CuSnSb [P3m1] by HSE06 (remark: doubtful: it relaxed to a cell whose proportions differ from the given one's by over 8%) → volume 24 Å³ per atom
CsBa2F5 [I4/mmm] by WC → volume 21 Å³ per atom
IrRuCuAl [F-43m] by WC → formation energy -0.2 eV per atom
GaAl3P3As [Amm2] by HSE06 → lattice constant a 3.908 Å, lattice constant b 7.816 Å, lattice constant c 11.05 Å, density 3.136 g/cm³, mean distance to the nearest neighbour 2.381 Å
rhombohedral bismuth telluride by HSE06+D3 (remark: without LO-TO splitting) → highest zone-center phonon 148 cm⁻¹; vs experimental value: highest zone-centre phonon 134 cm⁻¹ (single crystal, 298 K, A1g Raman mode, bulk, Raman spectroscopy)
K2Li2PtO4 [C2/m], +1% uniaxial strain along [001] by r2SCAN → lowest optical phonon at the zone centre (negative if imaginary) 90.33 cm⁻¹
NaBi2TaO6 [R3] by LDA → electron effective mass 1.07 electron masses
Ti3VC2Ge2 [P3m1] by PBEsol → phonon-limited resistivity at 300 K 29 μΩ cm